Calculated properties

According to r2SCAN+rVV10, a (1 1 0)-oriented surface of Sb2OTe2 (space group P4/nmm) (remark: perhaps lowered by a distortion) has a surface energy of 0.19 J/m².
According to r2SCAN, IrZr (space group Cmcm) has a computed band gap of 0.00 eV.
At the r2SCAN level, Pd3La2Si (space group R-3m) shows a volume of 19.6 Å³ per atom.
According to r2SCAN, Sn2Ni2NbSc (space group R3m) has a shear modulus of 78 GPa and a Young's modulus of 194 GPa.
According to r2SCAN+rVV10, Cd3Te2S (space group Imm2) has a density of 5.56 g/cm³, an energy above competing phases of 20 meV/atom and a cohesive energy of 2.60 eV/atom.
At the a photodiode's simulation (drift-diffusion, with HSE06's gap and AMSET on r2SCAN's bands) level, Cs2SbBr5 (space group I4mm) (remark: for evenly absorbed light, since the calculation absorbs none) shows a photodiode bandwidth of 0.17 GHz and a saturation current density of 31.2 A/cm².
At the r2SCAN level, ordered MgSiSb1.5P0.5 (space group C2) shows a volume of 27.5 Å³ per atom.
According to HSE06, on the structure from r2SCAN+U, of the electrons alone, at long wavelengths, CaLaCrTiO6 (space group P21) has a refractive index of 2.234 and a birefringence of 0.034.
At the AMSET without the carriers' screening of phonons (r2SCAN's bands fitted to HSE06's, with spin-orbit coupling) level, RaTa8O14 (space group Pbam) shows a mobility of holes at 600 K by AMSET of 1 cm²/(V s), a peak power factor with holes at 600 K by AMSET of 1.4 μW/(cm K²), a Seebeck coefficient with 10¹⁹ holes per cm³ at 600 K by AMSET of 548 μV/K, a peak figure of merit with holes at 600 K for an assumed lattice of 0.08, a mobility of holes at 600 K by AMSET along the second-best axis of 1 cm²/(V s) and a rate at which polar phonons scatter holes in the pure crystal at 600 K of 256.0 per ps.
According to HSE06, Nb2Ti2BaO6 (space group I4/mmm) (temperature: 300) (remark: without scattering by electrons; metallic, and in good metals electrons carry most of the heat; the lattice part leaves out scattering by electrons, so may be too high) has a lattice thermal conductivity in its best direction at 300 K by the Boltzmann equation in HSE06 of 7.18 W/(m K), a mean lattice thermal conductivity with one isotope of each element at 300 K by the Boltzmann equation in HSE06 of 6.45 W/(m K), a lattice thermal conductivity along a at 300 K by the Boltzmann equation in HSE06 of 7.18 W/(m K), a lattice thermal conductivity along b at 300 K by the Boltzmann equation in HSE06 of 7.18 W/(m K) and a lattice thermal conductivity along c at 300 K by the Boltzmann equation in HSE06 of 4.84 W/(m K).
At the r2SCAN level, Mo5W (space group Cmmm) shows a coherence length without defects in r2SCAN of 2482 nm, a London penetration depth without defects in r2SCAN of 29 nm, a product of λ and the phonons' mean square energy in r2SCAN of 221 meV² and a logarithmic mean energy of the phonons that couple in r2SCAN of 22.4 meV.
According to r2SCAN, Mn2SrAs2 (space group I4/mmm) has a magnetic moment of 0.00 μB per atom.
At the r2SCAN level, TiSc2O5 (space group Cmc21) shows an electronic permittivity by r2SCAN of 4.40.
According to HSE06, ordered MgGe0.5Si0.5P2 (space group I-4) has a computed band gap of 2.10 eV.
According to r2SCAN+DMFT at 600 K with no U on the anions, Ti3ScN4 (space group Cmmm) has a weight of the conductivity under 0.5 eV by DMFT, as a share of the bands' of 93 %, a daylight transmittance of a metal's 10 nm film by DMFT of 76 %, a solar absorptance of a flat surface by DMFT of 34.3 %, an absorption coefficient at 5000 nm by DMFT of 62.1 per μm, a reflectance at 5000 nm by DMFT of 96 % and a paramagnet's gap in DMFT's optics of 0.0 eV.
According to r2SCAN+rVV10, Cd2SnGeP4 (space group I-4) has a volume of 23.7 Å³ per atom.
According to a photodiode's simulation (drift-diffusion, with HSE06's gap and AMSET on r2SCAN's bands), BiSbSe3 (space group Pnma) has a photodiode bandwidth of 5.50 GHz, a bandwidth-efficiency product of 5.50 GHz and a saturation current density of 3262.3 A/cm².
According to r2SCAN, Ti2GdNaO6 (space group Pmn21) has a formation energy of -3.29 eV per atom.
According to r2SCAN with the gap of HSE06, with independent particles, weberite-type TaY3O7 (space group C2221) has a highest principal long-wave refractive index of 2.00 and an energy of the single oscillator that stands for its dispersion of 9.9 eV.
At the r2SCAN level, ordered Hf0.75Zr0.25N (space group P-6m2) shows a logarithmic mean energy of the phonons that couple of 30.3 meV and a product of λ and the phonons' mean square energy in r2SCAN of 270 meV².
At the G0W0 from r2SCAN level, CdClF (space group R-3m) shows an electrons' onset of fast impact ionisation by G0W0 of 11.81 eV, a computed band gap by G0W0, as the ionisation rates use it of 5.70 eV, a holes' onset of fast impact ionisation by G0W0 of 13.5 eV and a lifetime of electrons 15 eV above the conduction bottom by G0W0 of 2.15 fs.
At the r2SCANh level, LaHfSbO6 (space group P312) shows a computed least direct gap of 5.11 eV, a density of 6.88 g/cm³ and an energy above competing phases of 38 meV/atom.
According to r2SCAN+rVV10, the (100) surface of RhAsS (space group P213) has a surface energy of 1.48 J/m².
At the Meep, on r2SCAN level, Co2UGe2 (space group I4/mmm) shows a wire-grid extinction ratio at 365 nm of 21.0 dB and a wire-grid transmittance at 365 nm of 67 %.